r2SCAN meta-GGA predicts that chromium solute at the Σ5 (210)[001] coincidence-site-lattice symmetric tilt boundary in bcc molybdenum (0.89 nm² per solute atom) (remark: not checked against measurements; the fracture surfaces are metastable) has a ΔE<sub>seg</sub>,FS from substitutional bulk Mo, solute in as-cleaved position, negative if bound of -0.91 eV.

r2SCAN meta-GGA predicts that Sc at the coincidence boundary between Mo (110) and TiN (001) (interfacial solute density of one atom per 0.84 nm², 12:10 surface cells in coincidence at 26.2°, TiN side strained by -1.9% and -4.1%) (remark: not checked against measurements; an idealized interface, with no sites tried inside the TiN; the fracture surfaces are metastable) has a ΔE<sub>seg</sub> (free surface) for a solute moving from a bulk Mo substitutional site onto the Mo fracture surface, negative if bound of -1.49 eV.